Computed values

Compound & Symmetry & Functional & net magnetization [μ_B/atom] \\
\hline
TiNbPt8 & P-4m2 & r2SCAN & 0.00 \\
monoclinic InBr$_{2}$F & No. 12 & r2SCAN+rVV10 & 0.00 \\
hexagonal Os$_{4}$B$_{5}$ & No. 187 & r2SCAN & 0.00 \\
orthorhombic MgIn$_{2}$Se$_{4}$ & No. 74 & HSE06+D3 & 0.00 \\
tetragonal SrTiRh & No. 129 & r2SCAN & 0.00 \\
NiS2 & P-3m1 & r2SCAN & 0.00 \\
orthorhombic NaMgScBr$_{6}$ & No. 43 & r2SCAN+rVV10 & 0.00 \\
orthorhombic BaNi$_{2}$Si$_{2}$ & No. 63 & r2SCAN+rVV10 & 0.00 \\